Calculated properties

- a-InZnO (In:Zn = 1:3), O atom (bonded to 1 In and 3 Zn; 2.86 Å from the defect) at an O vacancy holding one H (charge +1; as H on metal; the missing O was bonded to 1 In and 3 Zn; nearest metals Zn at 1.8 Å, In at 2.1 Å, Zn at 2.5 Å, Zn at 2.6 Å and Zn at 2.9 Å): HSE06 on r2SCAN geometries (remark: such values missed their lab check; a learned potential made the glass) NQCC C_Q for ¹⁷O 3.65 MHz
- MoP [P-6m2], W migration by the vacancy mechanism, on Mo's site, paired with a vacancy of Mo: r²SCAN (remark: this method missed its lab check; a structure wasn't relaxed in its final electronic state) Q at fixed vacancy concentration 4.32 eV
- a-InZnO (In:Zn = 1:1), Zn atom (bonded to 4 O at 1.99 to 2.06 Å), no defects, quench #6: HSE06 on r2SCAN geometries (remark: such values missed their lab check; a learned potential made the glass) ⁶⁷Zn quadrupolar coupling constant C_Q 34.5 MHz
- zircon-type ZrSiO4, substitutional N on the O site, charge +2, spin 1/2, about C1 symmetry, nucleus: Zr with 7 O at 2.02 to 2.45 Å and 1 N at 2.21 Å, 2.21 Å from the atom with the most spin: HSE06 (remark: a lower, rearranged state exists; the isotropic part is numerically unsure by about 3 MHz; the isotropic part lacks core polarization) ⁹¹Zr isotropic hyperfine coupling constant 6.59 MHz
- the reaction cyclo[C(CH2CH3)CH2CH2CH2CH2]* → cyclo[C(CH2CH3)CH2CH2CH2CH]* + H* on Al-terminated Ni2Al3(10-11): harmonic transition-state theory on optB88-vdW//rev-vdW-DF2 (remark: the same calculation in rev-vdW-DF2 missed its lab check on barriers) log10 of the forward rate constant in s⁻¹ at 200 °C 3.3, log10 of the forward rate constant in s⁻¹ at 300 °C 5.1, log10 of the forward rate constant in s⁻¹ at 400 °C 6.4, log10 of the reverse rate constant in s⁻¹ at 300 °C, per site at unit coverages 0.3
- aqueous cleavage of the Ge-Ge bond of Ge(OH)-Ge at a corner of a ten-atom germanium cage capped with H, as on a (111) face (a cluster model of germanium), by HF2⁻, 3 additional explicit water molecules, 1 M etchant, associative mechanism: ωB97M-V/SMD//B3LYP-D4 (remark: this method missed its lab check; ωB97M-V's barriers for Ge and SiGe are far above those from measured etch rates) gas-phase electronic contribution to the activation free energy at 25 °C -8.4 kJ/mol, continuum solvation component of the Gibbs free energy barrier at 25 °C 74.7 kJ/mol, ΔZPE term of the free-energy barrier ΔG‡ at 25 °C 7.9 kJ/mol, thermal contribution to the activation enthalpy (excluding zero-point energy) at 25 °C 0.4 kJ/mol, −TΔ‡S (25 °C) 55.9 kJ/mol
- 4H-SiC [P6_3mc], complex of substitutional Ti on the Si site and substitutional P on the Si site, 4H, q = 0, S = 1/2, Si(k)–Si(k) sites, approx. C1 symmetry: r2SCAN on HSE06 geometries total net spin on carbon atoms 0.11 electrons, total net spin on phosphorus atoms 0.02 electrons, total net spin on silicon atoms 0.15 electrons, total net spin on titanium atoms 0.72 electrons
- the aqueous cleavage of the Si-O bond of Si(OH)2-O in the ring Si(OH)2O(SiH2O) (a cluster model of strained SiO2) by two HF, 3 further explicit waters, etchant at 1 mol/L, its parts already together, associative path: ωB97M-V/SMD//B3LYP-D4 (remark: this method missed its lab check; the change with temperature is unreliable) Gibbs free energy barrier at 80 °C (largest rise from the reactants or any preceding minimum) 42.9 kJ/mol, base-10 logarithm of the per-bond Eyring rate in s⁻¹ at 80 °C and a pre-associated etchant concentration of 1 mol L⁻¹ 6.5